- Mg₄Pt₃H₆ in Im-3m: r2SCAN Bader charge on H -0.42 e
- NaRh₂H₆ in P-6m2: r2SCAN Bader charge on H -0.22 e